| Formula | Space group | Case | Method | Surface energy γ [J/m^2] |
|---|---|---|---|---|
| Nb3Rh2In2 | I4/mmm | (001) surface | r2SCAN+rVV10 | 0.7 |
| Pr2FeCoSi6 | P4mm | (100) surface, no spin | DFT-r2SCAN | 1.4 |
| BaPt3 | R-3m | (10-14) surface | DFT-r2SCAN | 1.1 |
| (100)-oriented cubic Pa₃Ta surface | No. 221 | - | DFT-PBE | 1.6 |
| (111)-oriented cubic LiPd₂Y surface | No. 225 | - | DFT-r2SCAN | 1.1 |
| (001)-oriented tetragonal GaZr surface | No. 141 | - | DFT-r2SCAN | 1.5 |
| MgGeTe2 | P-3m1 | (0001) surface | r2SCAN+rVV10 | 0.4 |
| (100)-oriented A15 SbTa₃ surface | - | - | r2SCAN+rVV10 | 2.7 |